Simulation summary

HfV$_2$Co [Cm]; r2SCAN (remark: the magnetic order is undecided); site magnetic moment (max.) 1.74 Bohr magnetons; net magnetization 0.12 T; magnitude of the spin polarization at the Fermi level 1 %
CaFe$_2$Si$_2$ [I4/mmm]; r2SCAN; site magnetic moment (max.) 2.35 Bohr magnetons; net magnetization 0.00 T; magnitude of the spin polarization at the Fermi level 0.00 %; FM stabilisation energy against the most favourable competing order -7 meV per magnetic atom
Ba$_2$AgO$_3$ [Immm]; r2SCAN; site magnetic moment (max.) 0.13 Bohr magnetons; net magnetization 0.00 T; FM stabilisation energy against the most favourable competing order -8 meV per magnetic atom
Fe$_3$IrO$_6$ [Ia$\bar{3}$]; HSE06; site magnetic moment (max.) 3.98 Bohr magnetons; net magnetization 0.00 T